| compound | symmetry | system | functional | longest distance from Hf to its first shell of neighbours [Å] | strain normal to the (001) plane [%] |
|---|---|---|---|---|---|
| HfNi2Ru4Zn | Amm2, No. 38 | -2.25% biaxial strain in the (001) plane | r2SCAN | 2.742 | 2.811 |